Calculated properties

Ti2AlC MAX phase [P63/mmc] was studied in r²SCAN (remark: the same as without the splitting, since it is a metal in r²SCAN), where its highest phonon at Γ with LO-TO splitting equals 651 cm⁻¹.
zircon-type lutetium orthovanadate [I4₁/amd] was studied in PBEsol, where its highest phonon at Γ with LO-TO splitting equals 955 cm⁻¹.